DFT results

Formula & System & Theory & Remark & Stable charge with the Fermi level at the VBM of monoclinic HfO2 [e] & Stable charge with the Fermi level at the CBM of monoclinic HfO2 [e] \\
\hline
an O vacancy with added H and F near the interface of monoclinic HfO2(001) on amorphous SiO2 & 0.2 Å into the monoclinic HfO2 from interface 1 & TASK & one site in one model; shallow levels aren't counted; includes a wider rearrangement of the stack & 2 & -2 \\